Calculated properties

Ru(0001), with a quarter layer of O in hcp hollows (2×2), band of the skeletal bend at N bonded to two C, Ru and Ti (mixed with the Ti-N stretch of N bonded to two C, Ru and Ti; the higher in wavenumber of 2 such; one mode per cell) at the reacting site after the step Ti(NMe2)4 → Ti(NMe2)3* + NMe2*, 1.0 nm² cell | rev-vdW-DF2 (remark: not checked against measurements; the product may have lower forms) | IR band intensity per simulation cell (electric field along the surface normal): 0.1 km/mol
uncovered (111) face of palladium, N atom (bonded to 2 C and Si, and to Pd of the surface) of intact adsorbed SiMe3(NMe2), adsorbate coverage of 0.95 per nm² | r²SCAN ΔSCF on r²SCAN+rVV10 geometries (remark: not checked against measurements) | core-level N 1s binding-energy shift (relative to N bonded to 2 C and Si in gaseous SiMe3(NMe2), after adding the adsorbate-free surface's work function): 0.29 eV | N 1s BE shift (initial-state only, adsorbate-free surface WF added, vs. N bound to 2 C and Si in TMSDMA gas): 3.00 eV | relaxation contribution to the N 1s XPS chemical shift (referenced to N with 2 C and one Si as bonded neighbors in TMSDMA vapor, work function of the surface before adsorption added): -2.71 eV
protonolysis reaction Ta(CH₃O)₄(OH)(g) + H₂O(g) → Ta(CH₃O)₃(OH)₂(g) + CH₃OH(g) | transition-state theory with Eckart tunneling on PBE0-D3(BJ)//ωB97X-D3(BJ) (remark: the same calculation in ωB97M-V missed its lab check on rates; overstated, as the saddle lies below the reactants) | log10 k at 100 °C (high-pressure limit, k in cm³ molecule⁻¹ s⁻¹): -12.5 | log10 k at 200 °C (high-pressure limit, k in cm³ molecule⁻¹ s⁻¹): -12.8 | log10 k at 300 °C (high-pressure limit, k in cm³ molecule⁻¹ s⁻¹): -12.9 | log10 k at 400 °C (high-pressure limit, k in cm³ molecule⁻¹ s⁻¹): -13.0
Si3N4 on Si(001), N atom (bonded to 2 Si at 1.66 to 1.67 Å with an angle of 128°; 2.5 Å from the defect's centre; 0.3 Å into the amorphous Si3N4 from the interface) at interstitial H (charge -1; 0.8 Å into the Si from the interface) in a stack | r²SCAN ΔSCF on HSE06 geometries (remark: atoms' shifts narrowly missed their lab check; one small model of the interface) | ΔEB(N 1s) relative to the same atom in the defect-free system: -2.14 eV
low quartz (silicon(IV) oxide), S atom occupying an O lattice site paired with a Zr atom occupying a Si lattice site (S_O–Zr_Si), charge +1, spin 1/2, about C1 symmetry, nucleus: O with 2 Si at 1.60 to 1.62 Å, 3.05 Å from the atom with the most spin, the lower in isotropic coupling's size of 2 such | DD-PBE0 on HSE06 geometries | ¹⁷O isotropic hyperfine coupling constant: -2.44 MHz | uniaxial hyperfine constant b of the oxygen-17 nucleus (A∥ = a + 2b): -1.83 MHz | CQ(¹⁷O): -5.17 MHz | spin-up minus spin-down electron count in the atom's Voronoi cell: 0.010 electrons
rutile titanium(IV) oxide, Re atom occupying a Ti lattice site (Re_Ti), in the q = +3 charge state | r2SCAN (remark: such values missed their lab check) | oxygen 1s initial-state core-level shift (CLS) in binding energy with respect to the pristine crystal, for the one atom with the lower value among 2 inequivalent types 1.9 Å from the center of the defect: 0.83 eV | oxygen 1s initial-state chemical shift in binding energy, referenced to the perfect lattice and averaged over the 4 atoms in the higher-valued of 2 distinct sets lying 1.9 Å from the centre of the defect: 0.95 eV | initial-state ΔBE(O 1s) vs. defect-free crystal (single atom at r = 2.0 Å from defect center): 0.43 eV | mean O 1s BE shift vs. defect-free bulk in the initial-state approximation (4 atoms 3.5 Å from the defect centre, lower-valued of 2 groups at this distance): -0.09 eV | oxygen 1s initial-state chemical shift in binding energy, referenced to the perfect lattice and averaged over the 3 atoms in the higher-valued of 2 distinct sets lying 3.5 Å from the centre of the defect: 0.01 eV | average change in oxygen 1s binding energy from its perfect-crystal value for 2 atoms 4.6 Å from the defect center (initial-state approximation): 0.17 eV
the reaction CH3NH* → CH3* + NH* on Al-terminated D023-ZrAl3(110) | RPBE//rev-vdW-DF2 | forward barrier Ea,fwd, referenced to the adsorbed reactant: 2.16 eV
short-circuited Al(001)/PbZr₀.₅Ti₀.₅O₃(001)/Al(001) capacitor with a tetragonal P4mm film, 16 cation planes thick, ending in (Zr,Ti)O2 below and PbO above, ordered alloy, fcc Al strained to fit the film, abrupt single-domain model, polarized away from the top interface | RPBE on r²SCAN+rVV10 geometries (remark: the same calculation in HSE06 missed its lab check) | electron Schottky barrier height with polarization pointing away from the interface: 1.09 eV | electron barrier height for polarization directed toward the interface: 0.51 eV | hole barrier height for polarization directed away from the interface: 1.40 eV | hole barrier height for polarization directed toward the interface: 1.99 eV
2H-molybdenum(IV) sulfide (P6₃/mmc), C atom occupying a S lattice site paired with a C atom occupying a S lattice site (C_S–C_S), 2H polytype, at the measured lattice, charge -1, D3h symmetry, atom: one of the defect's two C, with 1 C and 3 Mo as neighbours | r2SCAN | on-site IFC along the stiffest principal axis (rest of the lattice fixed): 18.8 eV/Å² | on-site IFC (intermediate axis, other atoms fixed): 18.7 eV/Å² | on-site force constant along the softest direction (all other atoms fixed): 15.0 eV/Å²
N vacancy with added F near the interface of Si₃N₄ on the polar faces of GaN, d = 1.4 Å into GaN, interface 1: Ga-polar GaN(0001)/Si₃N₄ | HSE06 (remark: one site in one model; shallow levels aren't counted) | thermodynamically stable charge state for EF at the GaN valence band maximum: 2 e | stable charge state at the CBM of GaN: 0.00 e
beta-gallia (C2/m), Co atom occupying a Ga lattice site (Co_Ga), 6-fold O-coordinated Ga site, mean distance 2.00 Å, total magnetic moment 0 μB for q = 0 and 1 μB for q = -1, metastable configuration for q = -1 | r2SCAN (remark: the spin is unsure; a lower electronic state was found; such values missed their lab check) | structural relaxation energy of the q = 0 state from the atomic positions of the q = -1 state: 1.19 eV | S (q = 0, from the q = -1 geometry): 21 | energy of the effective phonon mode at charge 0, 1D configuration coordinate for the 0/-1 transition: 52 meV | energy of the effective phonon mode at charge -1, 1D configuration coordinate for the 0/-1 transition: 44 meV
gaseous SiF3(NH2), name: aminotrifluorosilane | binary-encounter-Bethe (BEB) theory on G0W0 levels//ωB97X-D3(BJ) (remark: not checked against measurements) | total electron-impact ionization cross section at 100 eV: 8.07 Å² | total electron-impact ionization cross section at 200 eV: 7.20 Å² | total electron-impact ionization cross section at 500 eV: 4.65 Å² | total electron-impact ionization cross section at 1000 eV: 2.93 Å²
bixbyite yttrium(III) oxide, Al atom occupying an Y lattice site (Al_Y), charge -1, spin 1/2, on the Y site with 6 O at a mean 2.28 Å, about C1 symmetry, nucleus: Y with 6 O at 2.22 to 2.38 Å, 3.83 Å from the atom with the most spin | PBEsol on HSE06 geometries (remark: hardly checked against measurements for such a metal; the orbital term is left out, and may be large; the isotropic part lacks core polarization) | A_iso(⁸⁹Y): -17.5 MHz | Y-89 axial HFCC b (A∥ = a_iso + 2b): -1.75 MHz
monoclinic hafnium dioxide (P2₁/c), Mg interstitial defect (Mgᵢ), charge state +2, free-carrier scattering neglected, directionally averaged | PBEsol (partly with r²SCAN force constants) + T-matrix and Boltzmann transport (remark: the same calculation in r2SCAN missed its lab check on dopants that give free carriers; the defect's scattering is probably a little low; the host's anharmonic force constants fit less well than usual) | threshold defect concentration (10% decrease in lattice thermal conductivity κ_lat, 300 K): 4.3e+19 cm^-3 | threshold defect concentration (50% decrease in lattice thermal conductivity κ_lat, 300 K): 7.2e+20 cm^-3
H₂ adsorbed on the Ir(100) surface | detailed balance with unit sticking on optB88-vdW//rev-vdW-DF2 (remark: the same calculation in rev-vdW-DF2 missed its lab check on binding energies; some starts fell apart, so it may be short-lived) | common logarithm of the desorption rate coefficient k_des in s⁻¹ at 200 °C: 11.5 | common logarithm of the desorption rate coefficient k_des in s⁻¹ at 300 °C: 11.5 | common logarithm of the desorption rate coefficient k_des in s⁻¹ at 400 °C: 11.5
a-In-Zn-O (cation ratio In:Zn = 1:2), Zn atom (neighbours O at 1.95, 2.03, 2.03 and 2.09 Å; nearest metal Zn at 2.86 Å; 3.27 Å from the defect) at an O vacancy (charge +2; the missing O was bonded to 1 In and 3 Zn; nearest metals Zn at 1.6 Å, Zn at 2.2 Å, Zn at 2.2 Å, In at 3.2 Å and In at 3.3 Å) | r2SCAN (remark: not checked against measurements; a learned potential made the glass; includes a lasting rearrangement of the glass; without the cell's charged background, about 0.2 eV higher per unit of positive charge; with the core hole its sign may differ) | initial-state chemical shift of the Zn 1s binding energy from its mean in the defect-free film: 0.33 eV | initial-state Zn 1s core-level binding energy shift relative to the same atom in the defect-free structure: 0.18 eV